When a missing W atom near the interface between an amorphous HfO2 overlayer and monolayer WS2 (3.1 Å from interface 2 on the monolayer WS2 side, 6-fold S-coordinated site) is calculated with HSE06+D3(BJ) (remark: one site in one model; the carrier is trapped on other atoms nearby; this method missed its lab check), the vertical -2 → -3 transition level above the valence band maximum of monolayer WS2 is 2.06 eV, the Franck-Condon shift in the final state of the -2 → -3 charge transition is 0.27 eV, the vertical -3 → -2 transition level above the valence band maximum of monolayer WS2 is 1.63 eV, the Franck-Condon shift in the final state of the -3 → -2 charge transition is 0.16 eV and the ΔQ between the relaxed geometries of charge states -2 and -3 is 2.2 amu^½ Å.